DFT results

According to HSE06 hybrid DFT, a Si–O defect pair (Si_N–O_i) in β-Si3N4 (P6_3/m) (charge 0, spin 1/2, on the N site with 3 Si at a mean 1.74 Å, about C1 symmetry, nucleus: N with 3 Si at 1.69 to 1.75 Å, 2.9 Å from the atom with the most spin) (remark: this charge is never the stable one) has a ¹⁴N A-tensor eigenvalue of smallest magnitude of 7.60 MHz, a ¹⁴N principal hyperfine coupling constant (middle by magnitude) of 7.75 MHz, a principal ¹⁴N hyperfine coupling constant of largest magnitude of 14.0 MHz and a core-polarization contribution to the ¹⁴N isotropic hyperfine coupling constant of -1.81 MHz.